| compound | space group | theory | heat of formation [eV atom⁻¹] |
|---|---|---|---|
| KHg2Cl3 | P4/nmm | r2SCAN+rVV10 | -1.17 |
| sodium gallium tin sulfide (Na₂Ga₂SnS₆) | I4̄2d, tetragonal | r2SCAN+rVV10 | -0.93 |
| scandium titanium telluride (ScTi₅Te₂) | P4̄m2, tetragonal | DFT-PBE | -0.30 |
| sodium lithium chromium fluoride (Na₂Li₂Cr₃F₁₂) | P4₂/n, tetragonal | r2SCAN+U | -3.01 |